Calculations on Ni_Al in wurtzite aluminum nitride (space group P63mc) with DD-RSH-CAM (remark: less sure for a partly filled d or f shell; this method missed its lab check) yield a transition level ε(+/0) measured from the VBM of 0.47 eV, a transition level ε(+/0) measured down from the CBM of 5.92 eV, a transition level ε(0/-) measured from the VBM of 2.35 eV and a transition level ε(0/-) measured down from the CBM of 4.05 eV.
With r2SCAN + Boltzmann transport with a constant mean free path, we obtain for potarite (PdHg) (space group P4/mmm) (at the r2SCAN equilibrium geometry) (remark: this method missed its lab check; the bands' parts of the mean Hall coefficient nearly cancel, so unequal scattering could change even its sign) an apparent carrier concentration from the magnitude of the mean Hall coefficient at 295 K of 35.1 ×10²² cm⁻³ and a carrier Hall mobility normalised to a mean free path of 1 nm at 295 K of 0.142 cm²/(V s).
With HSE06 on r2SCAN geometries, we obtain for an O atom (neighbours Ga at 1.82 Å (which has 3 O), Zn at 1.89 Å (4 O), Zn at 1.91 Å (4 O); 2.72 Å from the defect) at an O vacancy (charge +1; the missing O was bonded to 1 Ga and 3 Zn; nearest metals Ga at 1.8 Å, Zn at 1.9 Å, Zn at 2.3 Å, Zn at 2.7 Å and Zn at 3.0 Å) in amorphous In-Ga-Zn oxide (In:Ga:Zn = 1:3:6) (remark: a learned potential made the glass; this form is never the stable one in HSE06) a local s spin magnetization inside the PAW sphere of 0.005 electrons and an on-site p spin magnetisation within the PAW radius of 0.063 electrons.
Calculations on one Pd atom on free-standing monolayer 1H-TaS2 with one Ta vacancy with rev-vdW-DF2 (remark: the same calculation in r2SCAN+rVV10 missed its lab check) yield a depth of the deepest binding site below the free-atom energy (positive if bound) of 6.64 eV, a saddle-point energy for passing through, measured from the free-atom limit of -4.26 eV, an energy at the most stable site relative to bulk Pd of -2.61 eV, an energy relative to bulk Pd at the transition state for passing through of -0.24 eV, a ΔE_min (ref. adatom on pristine sheet) of -3.51 eV and an energy difference between the penetration transition state and an adatom on the pristine sheet, positive if the transition state is higher of -1.13 eV.
With PBEsol ΔSCF on r2SCAN geometries, we obtain for a W atom (bonded to 2 O at 2.14 to 2.23 Å and 6 W at 2.60 to 3.35 Å; in the electrode's outer plane) in a stack of W(110)/amorphous HfO2/W(110) with an excess of 6.2 O atoms nm⁻² (remark: atoms' shifts narrowly missed their lab check; one small model of the interface; the stack has a lower, rebuilt form) a W 4f7/2 XPS peak position in binding energy (EF = 0, calibrated to one measured peak) of 31.41 eV, a W 4f chemical shift from the mean binding energy in the electrode interior of 0.28 eV, a W 4f core-level shift in the initial-state approximation, referenced to the mean line inside the electrode of 0.41 eV and a final-state effect on the tungsten 4f binding energy relative to the average inside the electrode of -0.13 eV.
Calculations on Si (Fd-3m) with Ge on 1.56% of the Si sites (7.7×10²⁰ cm⁻³) (periodic array of neutral dopants, at the undoped r2SCAN lattice, no spin-orbit coupling) with LAK on r2SCAN geometries (remark: not checked against measurements) yield an EV(doped) − EV(undoped) with the host cores aligned of 0.010 eV, a spectral weight retained by the valence band edge of 100 %, a percentage contribution of germanium to the valence band maximum (VBM) of 2.5 %, a ΔE_CBM (doped minus undoped, host cores aligned) of 0.003 eV, a spectral weight PKm(k) of the conduction band edge state of 99 % and a CBM weight on Ge of 1.9 %.
With PBE0-D3(BJ)//ωB97X-D3(BJ), we obtain for the gas-phase dissociative electron attachment e⁻ + SiMe(NH2) → SiMe⁻ + NH2 (remark: not checked against measurements) a reaction threshold energy from thermochemistry at 0 K of 3.49 eV.
With r2SCAN+rVV10, we obtain for the reaction PH3 → PH2* + H* (with the H going to the surface's O, opening one of the surface's Si-O bonds) on dried amorphous SiO2 surface exposing strained Si sites (free OH density 1.4 nm⁻²) (1.45 nm² surface unit cell) (remark: not checked against measurements; one patch of a glass that a learned potential made; the slab has a lower form) a final-state energy with products adsorbed, relative to reactants at infinite separation of -1.18 eV.
Calculations on AlMe3-adsorbed Ge(110) slab with one H atom on each top Ge atom (adsorbed as the whole molecule, 0.74 per square nanometre) with r2SCAN+rVV10 yield a shortest Al-H bond length between adsorbate and surface of 2.08 Å and a maximum change in Al–C bond length upon adsorption of 0.011 Å.
With r2SCAN meta-GGA, we obtain for cleavage on the (111) plane of CaF2 (space group Fm-3m) (fluorite-type structure, cut between atomic planes 1.57 Å apart, with F outermost on both sides) a broken-bond density of 39.1 per nm² and a longitudinal modulus along the plane normal of 137 GPa.
With transition-state theory on optB88-vdW//r2SCAN+rVV10, we obtain for the reaction O-H* + Ru(EtCp)2 → O-Ru(EtCp)* + EtCpH (Ru(EtCp)2 = bis(ethylcyclopentadienyl)ruthenium) at a full inhibitor layer of ethanol (bound by EtOH + OH* → C2H5O* + H2O; 5.9 per nm²), less one molecule per cell, on amorphous HfO2 with 6.7 OH per nm² (1.19 nm² cell, gas at 10 Pa) (remark: not checked against measurements; one patch of a glass that a learned potential made; with estimated vibrations) an Arrhenius activation energy of the gaseous product's desorption step, 250 °C of 0.81 eV and a common logarithm of k_des in s⁻¹ for the volatile product at 250 °C of 10.9.
With transition-state theory on r2SCAN+rVV10, we obtain for the reaction [C11H19O2]* + RuO4 → [C11H19O2]O2RuO2* at a full inhibitor layer of 2,2,6,6-tetramethyl-3,5-heptanedione (enol) (bound by Hthd + NH2* → C11H19O2* + NH3; 1.7 per nm²) on amorphous Si3N4 surface with 4.3 NH2 nm⁻² and 4.3 NH nm⁻² (10 Pa gas pressure, 1.16 nm² cell) (remark: not checked against measurements; its edge-sharing tetrahedra may be unusually reactive; its electronic state is in doubt; one patch of a glass that a learned potential made; the product can fall back, so it assumes a further step that takes 1 s; the slab has a lower form; with estimated vibrations) a log10 of net reaction events per site per second at 150 °C, disregarding competing reactions of -6.4, a log10 of net reaction events per site per second at 250 °C, disregarding competing reactions of -6.2 and a log10 of net reaction events per site per second at 350 °C, disregarding competing reactions of -7.3.
With ωB97M-V//ωB97X-D3(BJ), we obtain for the gas-phase dissociation GaMe2(OtBu)⁻ → GaMe2⁻ + OtBu (remark: not checked against measurements; the ion is at best metastable) an energy change on dissociation at 0 K of 3.13 eV.
Calculations on the EI fragmentation Mo(CO)(NH3) + e⁻ → [NH3]⁺ + Mo(CO) + 2e⁻ (gas phase) with CCSD(T)//ωB97X-D3(BJ) (remark: not checked against measurements) yield a reaction threshold energy from thermochemistry at 0 K of 11.32 eV.
With HSE06 ΔSCF on r2SCAN geometries, we obtain for an In atom (with a share of the trapped electrons; neighbours O at 2.04, 2.13 and 2.22 Å; nearest metal In at 2.78 Å; 2.87 Å from the defect) at interstitial H (charge -1; as a hydroxyl; nearest metals Zn at 2.3 Å, Zn at 2.6 Å, In at 2.9 Å, In at 3.0 Å and In at 3.3 Å) in amorphous InGaZnO4 of low density (5.24 g/cm³) (remark: not checked against measurements; a learned potential made the glass; metals trap two of the electrons, and in HSE06 such forms are almost never as stable as charge +1; without the cell's charged background, about 0.2 eV higher per unit of positive charge) a XPS chemical shift ΔEb of the In 3d level relative to its mean in the defect-free film of 0.48 eV.
Calculations on the V_Hf–V_O center in monoclinic HZO (HfZrO4) (space group Pc) (polar orthorhombic phase, Hf and Zr in alternate (001) planes, charge -2, on the O site with 2 Hf at 2.04 to 2.13 Å and 1 Zr at 2.17 Å, atom: Hf with 6 O at 2.00 to 2.23 Å, 2.3 Å from the defect) with r2SCAN ΔSCF (remark: such values missed their lab check, which had only other elements; the frozen core may make Hf's shifts 10 to 20% too large) yield a Hf 4f BE shift vs. pristine crystal of -0.17 eV, an initial-state term of ΔEB(Hf 4f) (defective minus perfect crystal) of -0.18 eV and a ΔEB(Hf 4f) due to final-state effects (vs. the pristine host) of 0.01 eV.